Calculated properties

formula & symmetry & case & functional & quadrupole coupling eQVzz/h of ⁶⁹Ga [MHz] & net spin on the atom (in its Voronoi cell) [electrons] \\
\hline
wurtzite GaN & P63mc & Ca on Ga's site next to Sn on Ga's site, charge +1, spin 1/2, about C1 symmetry, nucleus: Ga with 4 N at 1.92 to 1.99 Å, 1.99 Å from the atom with the most spin & PBEsol on HSE06 geometries & 17.9 & 0.000 \\